DFT results

Sc2HfCu [P4/mmm] was studied in PBEsol, where its E_f equals -0.10 eV atom⁻¹.
In4Rh3 [R-3m, no. 166] was studied in r2SCAN+SOC, where its E_f equals -0.49 eV atom⁻¹.
Within SevenNet-0 (machine-learned potential), Ta2NbHfO8 [Pmmm] is found to have an E_f of -2.80 eV atom⁻¹.
Zn4Cd2Mg2Te5Se3 [Pm, no. 6] was studied in PET-OMat-S+D3(BJ) (machine-learned potential), where its E_f equals -0.56 eV atom⁻¹.
Within PBEsol, AgTi3Te6 [R-3, no. 148] is found to have an E_f of -0.61 eV atom⁻¹.
Within PBEsol, ordered Hg0.25Cd0.75S [Amm2, no. 38] is found to have an E_f of -0.51 eV atom⁻¹.
Within LDA, InAuPd [R-3m, no. 166] (remark: doubtful: it includes the strain energy of another functional's geometry) is found to have an E_f of -0.24 eV atom⁻¹.
Within PBEsol, PbZrCu2Au4Te8 [Amm2, no. 38] is found to have an E_f of -0.07 eV atom⁻¹.
RuCoNi2 [P-6m2] was studied in WC (remark: doubtful: it includes the strain energy of another functional's geometry), where its E_f equals 0.13 eV atom⁻¹.
Cu3AgRu2 [Amm2, no. 38] was studied in MS1 (remark: doubtful: it includes the strain energy of another functional's geometry), where its E_f equals 0.48 eV atom⁻¹.
Within PBEsol, LaFe2AsN [Cmcm] is found to have an E_f of -0.83 eV atom⁻¹.
TaTlCsCl6 [P3m1, no. 156] was studied in vdW-DF-C09, where its E_f equals -1.71 eV atom⁻¹.
Ba4As2S [Fd-3m, no. 227] was studied in PET-OMat-S+D3(BJ) (machine-learned potential), where its E_f equals -1.28 eV atom⁻¹.
Experiment gives TiB (Pnma) a formation enthalpy of -160 kJ/mol, or -0.829 eV/atom (298 K). TiB [Pnma] was studied in r²SCAN, where its E_f equals -0.89 eV atom⁻¹.
Within LDA, ordered AlP0.5As0.5 [R-3m, no. 166] (remark: doubtful: it includes the strain energy of another functional's geometry) is found to have an E_f of -0.33 eV atom⁻¹.
In3CuCo [P3m1, no. 156] was studied in HSE06 (remark: doubtful: it includes the strain energy of another functional's geometry), where its E_f equals 0.08 eV atom⁻¹.
ordered Cd0.25Zn0.75Se [I-42m, no. 121] was studied in PBEsol, where its E_f equals -0.63 eV atom⁻¹.
palmierite-type Mo2PbK2O8 was studied in vdW-DF (remark: doubtful: it includes the strain energy of another functional's geometry), where its E_f equals -2.24 eV atom⁻¹.
Within rVV10, Ag2Al2SSe3 [C2] (remark: doubtful: it includes the strain energy of another functional's geometry) is found to have an E_f of -0.66 eV atom⁻¹.
BaSnS3 [C2/m] was studied in WC (remark: doubtful: it includes the strain energy of another functional's geometry), where its E_f equals -1.10 eV atom⁻¹.
In2Ni2Ca [C2/m, no. 12] was studied in HSE06 (remark: doubtful: it includes the strain energy of another functional's geometry), where its E_f equals -0.27 eV atom⁻¹.
Ni4GeSi3 [Pmn21] was studied in SevenNet-l3i5 (machine-learned potential), where its E_f equals -0.46 eV atom⁻¹.
Within revTPSS, Ca4SiGeO8 [Cmmm, no. 65] (remark: doubtful: it includes the strain energy of another functional's geometry) is found to have an E_f of -2.77 eV atom⁻¹.
Bi2AuRb2Cs3 [R-3m, no. 166] was studied in r²SCAN, where its E_f equals -0.55 eV atom⁻¹.
TaRuCuPt3 [R3m] was studied in MACE-MPA-0 (machine-learned potential), where its E_f equals -0.12 eV atom⁻¹.
GaIn3PSb3 [R3m, no. 160] was studied in MACE-MPA-0 (machine-learned potential), where its E_f equals -0.13 eV atom⁻¹.
Within SCAN+rVV10, Sn2ZnCdRb4 [C2/m, no. 12] (remark: doubtful: it includes the strain energy of another functional's geometry) is found to have an E_f of -0.25 eV atom⁻¹.
ordered Cs0.4Li0.6Br [C2/m, no. 12] was studied in PET-OMat-S+D3(BJ) (machine-learned potential), where its E_f equals -1.89 eV atom⁻¹.
Ca4H7F [P-43m] was studied in HSE06, where its E_f equals -1.02 eV atom⁻¹.
Ag3Cu3O2 [P1, no. 1] was studied in MACE-MPA-0 (machine-learned potential), where its E_f equals -0.15 eV atom⁻¹.
CaSrSCl2 [P2/m, no. 10] was studied in PET-OMat-S+D3(BJ) (machine-learned potential), where its E_f equals -2.54 eV atom⁻¹.
Within HSE06, Nb3HfCN2 [Imm2, no. 44] (remark: doubtful: it includes the strain energy of another functional's geometry) is found to have an E_f of -1.07 eV atom⁻¹.